Calculated properties

1. monoclinic HfO2, pair made of a fluorine interstitial and a hydrogen interstitial (F(i)–H(i)), net spin 1 μB at charge +1 and 0 μB at charge 0: HSE06 (remark: the host also self-traps holes; such energies were too low in their lab check) vertical photoionization energy (hole release from charge +1) 2.64 eV